First-principles data

[MACE-MPA-0 (machine-learned potential)] Sc4AlCu3 (space group Im-3m): energy of mixing from ScCu and ScAl in the Pm-3m structure = 10.70 meV/atom